Calculated properties

| Formula | Space group | System | Functional | Remark | Result |
|---|---|---|---|---|---|
| Al5As4Sb | Imm2 | - | r²SCAN | - | average volume per atom 24.1 Å³/atom |
| LaAgIn5 | P4/mmm | neutral V_In (11-fold site), 28-atom cell, from the pure elements | MACE-MPA-0 (machine-learned potential) | - | formation enthalpy 0.82 eV |
| TaNbCrRu | - | (110)-cut slab, about 11 Å thick, with V for the outermost Cr | HSE | - | calculated band gap 0.00 eV |
| Y3ScO6 | R-3 | Mo substituting for Y, 1 in 12 | PBEsol+DMFT | - | highest long-lived on-site d-electron moment in the paramagnetic (PM) phase 2.755 Bohr magnetons; max. d-shell μ_inst 2.924 Bohr magnetons |
| Sc2MnRh3 | Cmmm | - | HSE | doubtful: it includes the strain energy of another functional's geometry | E_f -1.08 eV per atom |
| CoNi3Si4 | R3 | neutral Ni-on-Si antisite (next to 2 Co, 5 Ni and 6 Si), 32-atom cell | r²SCAN | - | near-Fermi-level density of states (DOS, window half-width ≈ 0.4 eV) 0.338 states/eV per atom |
| BaTa2O6 | P-31m | (10-11) surface, 10.7 Å film | AM05 | - | electron affinity χ 2.39 eV |
| Cs4TlBi3 | Pmm2 | neutral V_Tl, 32-atom cell | BLYP | - | near-Fermi-level density of states (DOS, window half-width ≈ 0.4 eV) 0.513 states/eV per atom |
| BaTiH4 | R-3m | (11-20) surface, 3.4 Å film | HSE12s | doubtful | calculated direct gap E_g,dir 0.523 eV |
| La6RhCo2 | P-31m | (11-20) surface, 3.5 Å film | HSE | - | E_vac − E_F 2.76 eV |
| VH4O2ICl | Cm | - | MS-B86bl | not the ground state; doubtful: it relaxed to a cell whose proportions differ from the given one's by over 8% | orientationally averaged effective hole mass (harmonic average) 4.777 m0; maximum local spin moment 2.681 Bohr magnetons; mixing energy relative to VH4O2Cl2 and VH4O2I2 in the C2/m structure 17.51 meV per atom |
| orthorhombic perovskite KMnF3 | Pnma | Fe_Mn, 1 in 8 | GGA-PBEsol | not the ground state | calculated E_gap (HOMO-LUMO) 0.241 eV |
| Rh2Co3 | R-3m | - | optPBE-vdW | - | near-Fermi-level density of states (DOS, window half-width ≈ 0.2 eV) 1.411 states/eV per atom; spin polarization around the Fermi energy -24.98 %; maximum local spin moment 1.803 Bohr magnetons |
| Ta2NbO6 | P42/mnm | neutral Nb vacancy, 36-atom cell | HSE | - | near-Fermi-level density of states (DOS, window half-width ≈ 0.4 eV) 0.137 states/eV per atom |
| Hf7C3 | R-3m | Ta_Hf (site 4 of 4), 1 in 28 | r2SCAN+SOC | doubtful: it includes the strain energy of another functional's geometry | energy of substitution 0.31 eV |
| MgPdAu6 | I4/mmm | - | GGA-PBEsol | - | incompressibility 158 GPa |
| SrAg2Zn | R-3m | (11-20) surface, 4.5 Å film | GGA-PBEsol | - | calculated band gap 0.00 eV |
| ZrMnGe | - | (001) film, about 14 Å thick (on the ordered crystal's own axes), with Ta for the outermost Zr | GGA-PBEsol | - | net magnetization 0.07 μB per atom |
| Mg3Y3IrPt2 | P-62m | (10-10) surface, 12.6 Å film | SG4 | - | calculated band gap 0.00 eV |
| orthorhombic CaSnO3 | - | (100) surface, 8.5 Å film | GGA-PBEsol | - | E_surf 1.36 J m-2 |
| stillwellite-type BaBPO5 | - | F_O (next to 1 B and 1 P), 1 in 15 | mBJ | - | calculated E_gap (HOMO-LUMO) 4.841 eV |
| YCoSi | P4/nmm | (100) surface, 9.8 Å film | DFT-LDA | doubtful: it includes the strain energy of another functional's geometry | E_surf 1.80 J m-2 |
| CaPtSiGe2 | I4mm | La_Ca, 20% La | r²SCAN | - | near-Fermi-level density of states (DOS, window half-width ≈ 0.4 eV) 0.297 states/eV per atom |
| Sc2O2ClBr | - | Se substituting for Br in a sheet, 1 in 4 | GGA-PBEsol | doubtful | valence band maximum below the vacuum level 6.80 eV |